Computed values

Calculations on the tetragonal ScRh₄(110) surface [I4/m, tetragonal] (4.3 Å film) with GGA-PBEsol yield an electronic DOS in a window of about ±0.2 eV centered on the Fermi energy of 1.573 states/eV per atom. With GGA-PBEsol, we obtain for the orthorhombic ZrIrAs(100) surface [Imm2, orthorhombic] (8.3 Å film) an electronic DOS in a window of about ±0.2 eV centered on the Fermi energy of 0.512 states/eV per atom. Calculations on the orthorhombic CoNiSi(001) surface [Pnma, orthorhombic] (14.0 Å film) with HISS yield an electronic DOS in a window of about ±0.2 eV centered on the Fermi energy of 0.361 states/eV per atom. Calculations on the tetragonal Fe₃Co₃Ni(110) surface [I4mm, tetragonal] (8.7 Å film) with GGA-PBEsol yield an electronic DOS in a window of about ±0.2 eV centered on the Fermi energy of 1.143 states/eV per atom, a spin polarization around the Fermi energy of -54.28 % and a max. atomic spin moment ms of 2.900 Bohr magnetons. With r²SCAN, we obtain for the trigonal CdBiSb(112̄0) surface [P3m1, trigonal] (10.6 Å film) (remark: doubtful) an electronic DOS in a window of about ±0.2 eV centered on the Fermi energy of 0.368 states/eV per atom. With r²SCAN, we obtain for a (110)-oriented film of Mn₄FePtNi₄ (about 9 Å thick (on the ordered crystal's own axes), with Pd for the outermost Mn) an electronic DOS in a window of about ±0.2 eV centered on the Fermi energy of 0.436 states/eV per atom and a max. atomic spin moment ms of 4.002 Bohr magnetons. Calculations on a (001)-oriented film of MnSi₂ (manganese disilicide) (about 15 Å thick) with HSE yield an electronic DOS in a window of about ±0.2 eV centered on the Fermi energy of 0.210 states/eV per atom, a spin polarization around the Fermi energy of -34.86 % and a max. atomic spin moment ms of 2.803 Bohr magnetons. Calculations on tetragonal LaRhP [I4₁md, tetragonal] with r²SCAN yield an electronic DOS in a window of about ±0.2 eV centered on the Fermi energy of 0.527 states/eV per atom. With GGA-PBEsol, we obtain for the tetragonal Ti₃FeRh₂(110) surface [P4/mmm, tetragonal] (6.2 Å film) (remark: doubtful) an electronic DOS in a window of about ±0.2 eV centered on the Fermi energy of 0.899 states/eV per atom. Calculations on the tetragonal Mg₃HfNi₄(110) surface [P4/mmm, tetragonal] (4.3 Å film) with HISS yield an electronic DOS in a window of about ±0.2 eV centered on the Fermi energy of 0.334 states/eV per atom. Calculations on tetragonal TbCo₂B₂ [I4/mmm, tetragonal] with HISS (remark: not the ground state) yield an electronic DOS in a window of about ±0.2 eV centered on the Fermi energy of 0.209 states/eV per atom, a spin polarization around the Fermi energy of 7.02 % and a max. atomic spin moment ms of 6.036 Bohr magnetons. With HSEsol, we obtain for the tetragonal Sc₄PS₄(110) surface [I4/m, tetragonal] (5.8 Å film) an electronic DOS in a window of about ±0.2 eV centered on the Fermi energy of 0.420 states/eV per atom. Calculations on the (10-10) surface of Ba2Au6Ge3 [P-62m] (20.5 Å film) with GGA-PBEsol yield an electronic DOS in a window of about ±0.2 eV centered on the Fermi energy of 0.379 states/eV per atom. With optB86b-vdW, we obtain for CaPtGa [P-6m2] an electronic DOS in a window of about ±0.2 eV centered on the Fermi energy of 0.574 states/eV per atom and a mean Fermi velocity ⟨vF⟩ of 6.224 10⁵ m/s. With GGA-PBEsol, we obtain for the hexagonal ScPdP(101̄0) surface [P6̄2m, hexagonal] (22.6 Å film) an electronic DOS in a window of about ±0.2 eV centered on the Fermi energy of 0.364 states/eV per atom. Calculations on the cubic La₂NiGa₆(111) surface [Fm3̄m, cubic] (10.2 Å film) with GGA-PBEsol yield an electronic DOS in a window of about ±0.2 eV centered on the Fermi energy of 0.590 states/eV per atom. Calculations on orthorhombic Au₃Cu [Pmmn, orthorhombic] with HSE yield an electronic DOS in a window of about ±0.2 eV centered on the Fermi energy of 0.238 states/eV per atom. With r²SCAN, we obtain for the orthorhombic BaPt₃As(110) surface [Cmcm, orthorhombic] (10.9 Å film) an electronic DOS in a window of about ±0.2 eV centered on the Fermi energy of 0.383 states/eV per atom. With mBEEF, we obtain for the tetragonal MgHf₂Ir₃(110) surface [P4/mmm, tetragonal] (8.9 Å film) (remark: doubtful) an electronic DOS in a window of about ±0.2 eV centered on the Fermi energy of 0.519 states/eV per atom. With optB86b-vdW, we obtain for the rhombohedral Pd₂AuSn₄(101̄1) surface [R3̄m, rhombohedral] (11.2 Å film) an electronic DOS in a window of about ±0.2 eV centered on the Fermi energy of 0.326 states/eV per atom. With r2SCAN+SOC, we obtain for the (110) surface of Ge2SnTe4 [C2/m] (15.5 Å film) an electronic DOS in a window of about ±0.2 eV centered on the Fermi energy of 0.316 states/eV per atom. With LDA, we obtain for the orthorhombic Ta₃Pd(100) surface [Cmmm, orthorhombic] (8.6 Å film) an electronic DOS in a window of about ±0.2 eV centered on the Fermi energy of 1.066 states/eV per atom. With HISS, we obtain for the hexagonal Hf₆VAs₂(101̄0) surface [P6̄2m, hexagonal] (19.1 Å film) an electronic DOS in a window of about ±0.2 eV centered on the Fermi energy of 0.467 states/eV per atom. Calculations on TbAg2Si2 [I4/mmm] with mBEEF yield an electronic DOS in a window of about ±0.2 eV centered on the Fermi energy of 1.021 states/eV per atom, a spin polarization around the Fermi energy of -78.39 % and a max. atomic spin moment ms of 5.711 Bohr magnetons.